Computed values

formula; space group; system; method; result
TaNb2Au; Cmmm; (001) surface; r²SCAN; *CO adsorption energy ΔE from r2SCAN -1.21 eV
(2 0 -1) monoclinic Bi2AsS2 surface; C2/m, no. 12; against: CdTe; r2SCAN+rVV10; "ionisation energy I at the semilocal level 4.19 eV; CBM depth below vacuum (semi-local functional) 3.79 eV"